Computed values

* LiNiAl2 [Fm-3m], at 8 GPa: LDA (remark: without LO-TO splitting) highest optical phonon frequency at Γ 532 cm^-1
* CsPbBr2I [P4/mmm], +1.6% biaxial strain in the (100) plane: PBEsol wavenumber of the lowest-lying optical phonon at the Brillouin zone centre (negative if imaginary) -31.90 cm^-1
* CoCuAl2 [P4/mmm], at 5 GPa: LAK density of states within about 0.2 eV of the Fermi energy 0.427 states/eV per atom
* ordered Sn0.25Ge0.75O2 [P2], -2% uniaxial strain along [001]: PBEsol maximum first-shell O–neighbour separation r_max 2.108 Å, average lateral strain 0.641 %
* MoSeTe [P63mc], at 2 GPa: rev-vdW-DF2 hole conductivity effective mass (directional harmonic mean) 1.065 m_e
* Ta5NbC2N4 [Cm], +1.5% uniaxial strain along [001]: PBE volume 12 Å^3/atom
* NaBiO2 [R-3m]: r2SCAN electron effective mass 0.36 m_e
* Sr2PtO2S2 [Imm2]: r2SCAN (remark: doubtful: it includes the strain energy of another functional's geometry) E_f -1.6 eV per atom
* Mg3CdZn2Se6 [P3m1], +3.38% shear strain between [1-100] and [0001]: HSE06@PBE computed energy gap 2.0 eV
* Ga6P2As3Sb [P3m1]: r2SCAN theoretical density 6.016 g cm⁻³, mean nearest-neighbour (NN) spacing 2.585 Å, lattice parameter a 3.719 Å, cell parameter along the c axis 19.05 Å, mean distance between the Ga site and its first-shell neighbors 2.648 Å
* NaCl-type ScSb, +2% uniaxial strain along [001]: LAK density of states within about 0.2 eV of the Fermi energy 0.144 states/eV per atom, energy relative to the unstrained structure 4.030 meV atom⁻¹, axial stress under uniaxial loading (tensile positive) 2.571 GPa
* SnGe4STe4 [R3m], +1.6% biaxial strain in the (0001) plane: rev-vdW-DF2 volume 27 Å^3/atom